Calculated properties

Q: What does GGA-PBEsol give for ordered ZrNbSn0.5Ge0.5 (No. 63) (remark: doubtful: the cell and its end members may not have kept one structure)?
A: The energy of mixing from ZrNbSn and ZrNbGe in the I4/mmm structure is 34.12 meV/atom.

Q: What does HSE give for Ag2O4Zn (No. 88)?
A: The theoretical smallest direct gap is 2.246 eV.